Simulation summary

non-crystalline Si3N4 with 4.3 surface NH2 and 4.3 surface NH per square nanometer, reaction N-H* + Mn(iPr-amd)2 → N-Mn(iPr-amd)* + HiPr-amd (Mn(iPr-amd)2 = bis(N,N'-diisopropylacetamidinato)manganese), 10 Pa gas pressure, 2.33 nm² cell / transition-state theory on r2SCAN+rVV10 (remark: this method missed its lab check on sticking probabilities; a higher saddle may lie on the way; its edge-sharing tetrahedra may be unusually reactive; one patch of a glass that a learned potential made; the slab has a lower form) / log10 of the reverse rate constant in s⁻¹ (250 °C) 11.9 / log10 of the reaction probability per collision (250 °C) -1.3
clean (100) surface of copper, reaction Ru(tmm)(CO)3 → Ru(tmm)(CO)2* + CO* (Ru(tmm)(CO)3 = tricarbonyl(trimethylenemethane)ruthenium) at a full inhibitor layer of butanethiol (bound by BuSH → C4H9S* + ½ H2; 5.9 per nm²), 10 Pa gas pressure, 1.01 nm² cell / transition-state theory on optB88-vdW//r2SCAN+rVV10 (remark: not checked against measurements; a higher saddle may lie on the way; a product has no bond to the surface, and might desorb; a surface atom is drawn up, over an unknown barrier; an unconfirmed saddle; with estimated vibrations) / log10 of the reverse rate constant in s⁻¹ (250 °C) 6.9
α-cristobalite SiO2(101) with 4.9 Q³ silanols per nm², reaction O-H* + HfCl4 → O-HfCl3* + HCl at a full inhibitor layer of (dimethylamino)trimethylsilane (bound by SiMe3(NMe2) + H* → SiC3H9* + C2H7N; 2.5 per nm²), 10 Pa gas pressure, 1.63 nm² cell / transition-state theory on r2SCAN+rVV10 (remark: not checked against measurements; from a constrained structure, not a true saddle; the true top may be higher; with estimated vibrations) / log10 of the reverse rate constant in s⁻¹ (250 °C) 12.4
clean (110) surface of tungsten, reaction MoCl5 → MoCl4* + Cl* at a full inhibitor layer of aniline (bound by aniline → C6H6N* + ½ H2; 2.7 per nm²), 10 Pa gas pressure, 1.48 nm² cell / transition-state theory on rev-vdW-DF2//r2SCAN+rVV10 (remark: not checked against measurements; from a constrained structure, not a true saddle; its electronic state is in doubt; other bonds change too; the inhibitors move aside, over an unknown barrier; with estimated vibrations) / log10 of the reverse rate constant in s⁻¹ (400 °C) 12.3
clean (110) surface of molybdenum, reaction C4H11OSi* → CH3* + C3H8OSi* at a full inhibitor layer of methoxytrimethylsilane (bound by SiMe3(OMe) → SiC4H11O* + ½ H2; 2.6 per nm²), supercell area of 1.54 nm² / transition-state theory on rev-vdW-DF2//r2SCAN+rVV10 (remark: r2SCAN+rVV10 missed its lab check on layers' densities and losses; a higher saddle may lie on the way; other bonds change too; the products may lie far above their lowest places; with estimated vibrations) / log10 of the reverse rate constant in s⁻¹ (250 °C) 6.8
bare Ir(111), reaction Ru(tmm)(CO)3 → C7H5O3Ru* + H* (by C-H scission; Ru(tmm)(CO)3 = tricarbonyl(trimethylenemethane)ruthenium) at a full inhibitor layer of aniline (bound by aniline → aniline*; 1.3 per nm²), 1.59 nm² cell, gas at 10 Pa / transition-state theory on rev-vdW-DF2//r2SCAN+rVV10 (remark: not checked against measurements; other bonds change too; with estimated vibrations) / log10 of the reverse rate constant in s⁻¹ (250 °C) 9.2 / log10 of the reaction probability per collision (250 °C) 0.0
hydroxylated m-ZrO2(-111) with 4.5 bridging OH/nm², reaction O-H* + HfCp2Cl2 → O-Hf(C5H5)Cl2* + CpH (HfCp2Cl2 = dichlorobis(cyclopentadienyl)hafnium), 10 Pa gas pressure, 1.33 nm² cell / transition-state theory on rev-vdW-DF2//r2SCAN+rVV10 (remark: this method missed its lab check on sticking probabilities; a higher saddle may lie on the way; a lower path may exist; other bonds change too) / log10 of the reverse rate constant in s⁻¹ (250 °C) 9.6 / log10 of the reaction probability per collision (250 °C) -2.2
hydroxylated hexagonal La2O3(0001), with 10.0 OH per nm², reaction [C4H9S]* + MoCl5 → Cl* + [C4H9S]MoCl4 at a full inhibitor layer of butanethiol (bound by BuSH + OH* → C4H9S* + H2O; 5.8 per nm²), 1.20 nm² cell, gas at 10 Pa / transition-state theory on HSE06-D3(BJ)//r2SCAN+rVV10 (remark: not checked against measurements; a higher saddle may lie on the way; an unconfirmed saddle; its electronic state is in doubt; other bonds change too; the slab has a lower form; the surface has many forms, and lower ones may exist; with estimated vibrations) / log10 of the reverse rate constant in s⁻¹ (400 °C) -12.9
disordered RuO2 layer on Ru(0001), with 3.8 OH per nm² (a model of ruthenium's native oxide), reaction O-H* + HfCp2Cl2 → O-Hf(C5H5)2Cl* + HCl (HfCp2Cl2 = dichlorobis(cyclopentadienyl)hafnium), 1.57 nm² cell, gas at 10 Pa / transition-state theory on optB88-vdW//r2SCAN+rVV10 (remark: r2SCAN+rVV10 missed its lab check on sticking probabilities; a lower path may exist; its electronic state is in doubt; one patch of a glass that a learned potential made) / log10 of the reverse rate constant in s⁻¹ (250 °C) 9.7 / log10 of the reaction probability per collision (250 °C) 0.0
H/Ru(0001) (θ = 1 ML, fcc hollows), reaction MoF6 → MoF5* + F*, 10 Pa gas pressure, 1.01 nm² cell / transition-state theory on rev-vdW-DF2//r2SCAN+rVV10 (remark: this method missed its lab check on sticking probabilities; another reaction may be faster; the saddle may be that of another motion) / log10 of the reverse rate constant in s⁻¹ (250 °C) 12.4
clean (110) surface of NiAl, reaction MoF6 → MoF5* + F*, 10 Pa gas pressure, 0.92 nm² cell / transition-state theory on rev-vdW-DF2//r2SCAN+rVV10 (remark: this method missed its lab check on sticking probabilities; a higher saddle may lie on the way; a lower path may exist; other bonds change too) / log10 of the reverse rate constant in s⁻¹ (250 °C) 8.1 / log10 of the reaction probability per collision (250 °C) 0.0
bare cubic TaN(100), distorted, reaction HfCl4 → HfCl3* + Cl* at a full inhibitor layer of pyridine (bound by pyridine → C5H4N* + ½ H2; 5.2 per nm²), 10 Pa gas pressure, 1.54 nm² cell / transition-state theory on r2SCAN+rVV10 (remark: not checked against measurements; from a constrained structure, not a true saddle; the ideal slab's distortion is peculiar to this cell; the reference layer relaxed to a lower form; the top may be a constrained point on the way into the layer; with estimated vibrations) / log10 of the reverse rate constant in s⁻¹ (250 °C) 8.0
a-HfO2 (6.7 OH/nm²), reaction O-H* + HfI4 → O-HfI3* + HI at a full inhibitor layer of bis(dimethylamino)dimethylsilane (bound by SiMe2(NMe2)2 + H* → SiC4H12N* + C2H7N; 1.7 per nm²), less one molecule per cell,, 10 Pa gas pressure, 1.19 nm² cell / transition-state theory on r2SCAN+rVV10 (remark: not checked against measurements; from a constrained structure, not a true saddle; one patch of a glass that a learned potential made; other bonds change too; the top may be a constrained point on the way into the layer; with estimated vibrations) / log10 of the reverse rate constant in s⁻¹ (250 °C) 2.6
bare TiN(100), reaction [C6H6N]* + Mo(CO)6 → [C6H6N]Mo(CO)5* + CO at a full inhibitor layer of aniline (bound by aniline → C6H6N* + ½ H2; 4.5 per nm²), less one molecule per cell,, 1.78 nm² cell, gas at 10 Pa / transition-state theory on rev-vdW-DF2//r2SCAN+rVV10 (remark: not checked against measurements; with estimated vibrations) / log10 of the reverse rate constant in s⁻¹ (250 °C) 8.5 / log10 of the reaction probability per collision (250 °C) -18.7
clean (111) surface of platinum, reaction Hf(NMe2)4 → C8H23HfN4* + H* (by C-H scission; Hf(NMe2)4 = tetrakis(dimethylamido)hafnium) at a full inhibitor layer of acetic acid (bound by AcOH → C2H3O2* + ½ H2; 7.2 per nm²), less one molecule per cell,, 10 Pa gas pressure, 1.67 nm² cell / transition-state theory on r2SCAN+rVV10 (remark: not checked against measurements; a product has no bond to the surface, and might desorb; from a constrained structure, not a true saddle; with estimated vibrations) / log10 of the reverse rate constant in s⁻¹ (250 °C) 10.7
a-Al2O3 (7.2 OH/nm²), reaction O-H* + AsH3 → O-AsH2* + H2 (with that O pulled off the surface in the product's settled form, so that the unit has no bond to the surface), 10 Pa gas pressure, 1.11 nm² cell / transition-state theory on r2SCAN+rVV10 (remark: this method missed its lab check on sticking probabilities; a lower path may exist; a product has no bond to the surface, and might desorb; includes a surface proton's move; one patch of a glass that a learned potential made; the slab has a lower form) / log10 of the reverse rate constant in s⁻¹ (250 °C) -0.1
native oxide of Co metal (wurtzite CoO(0001) model, 5.7 bridging OH groups per nm²), reaction [C2H3O2]* + MoCl5 → Cl* + [C2H3O2]MoCl4* at a full inhibitor layer of acetic acid (bound by AcOH + OH* → C2H3O2* + H2O; 5.7 per nm²), 10 Pa gas pressure, 1.40 nm² cell / transition-state theory on HSE06-D3(BJ)//r2SCAN+rVV10 (remark: not checked against measurements; from a constrained structure, not a true saddle; its electronic state is in doubt; other bonds change too; the top may be a constrained point on the way into the layer; with estimated vibrations) / log10 of the reverse rate constant in s⁻¹ (400 °C) 4.8
a-InGaZnO4 (6.9 OH/nm²), reaction O-H* + Ru(EtCp)2 → O-Ru(EtCp)* + EtCpH (Ru(EtCp)2 = bis(ethylcyclopentadienyl)ruthenium) at a full inhibitor layer of aniline (bound by aniline + OH* → C6H6N* + H2O; 4.3 per nm²), less one molecule per cell,, 10 Pa gas pressure, 1.16 nm² cell / transition-state theory on HSE06-D3(BJ)//r2SCAN+rVV10 (remark: not checked against measurements; a spectator ligand has slipped on or left its metal; an upper limit; from a constrained structure, not a true saddle; one patch of a glass that a learned potential made; the slab has a lower form; with estimated vibrations) / log10 of the reverse rate constant in s⁻¹ (250 °C) 10.8 / log10 of the reaction probability per collision (250 °C) -35.1
amorphous WO3 with 4.1 OH per nm² (a model of tungsten's native oxide), reaction C5H13O3Si* + H2 → C5H14O3Si + H* at a full inhibitor layer of trimethoxy(propyl)silane (bound by Si(nPr)(OMe)3 + H* → SiC5H13O2* + CH4O; 2.0 per nm²), 1.46 nm² cell, gas at 10 Pa / transition-state theory on optB88-vdW//r2SCAN+rVV10 (remark: r2SCAN+rVV10 missed its lab check on layers' densities and losses; one patch of a glass that a learned potential made; the reference surface relaxed to a lower form) / log10 of the reverse rate constant in s⁻¹ (250 °C) 8.9 / log10 of the rate constant of desorption of the gaseous product in s⁻¹ (250 °C) 11.6 / log10 of the reaction probability per collision (250 °C) -22.8
bare C54-TiSi2(001), reaction C4H7O* → C3H7* + CO* at a full inhibitor layer of butanal (bound by butanal → C4H7O* + H*; 3.8 per nm²), 1.57 nm² cell / transition-state theory on rev-vdW-DF2//r2SCAN+rVV10 (remark: r2SCAN+rVV10 missed its lab check on layers' densities and losses; the products may lie far above their lowest places; the slab has a lower form; with estimated vibrations) / log10 of the reverse rate constant in s⁻¹ (250 °C) 10.8
4H-SiC(0001), with one OH on each top Si atom, reaction Mo(PhEt)2 → Mo(PhEt)* + PhEt (Mo(PhEt)2 = bis(ethylbenzene)molybdenum), 0.98 nm² cell, gas at 10 Pa / transition-state theory on HSE06-D3(BJ)//r2SCAN+rVV10 (remark: r2SCAN+rVV10 missed its lab check on sticking probabilities; a lower path may exist; crowded by its periodic images; its electronic state is in doubt; on the hexagonally stacked one of this polytype's two terraces; the path was followed in a higher electronic state; the saddle covers only part of the step; the saddle may be that of another motion) / log10 of the reverse rate constant in s⁻¹ (250 °C) 1.7
a-TiO2, 4.1 OH·nm⁻², with O-Ru(C5H5)* from ruthenocene (O-H* + RuCp2 → O-Ru(C5H5)* + CpH), reaction Ru(C5H5)* + H2 → RuH(C5H5)* + H* (with that H on an atom that held the fragment), 10 Pa gas pressure, 1.46 nm² cell / transition-state theory on r2SCAN+rVV10 (remark: not checked against measurements; a lower path may exist; one patch of a glass that a learned potential made; the path runs on past a lower product) / log10 of the reverse rate constant in s⁻¹ (250 °C) 9.6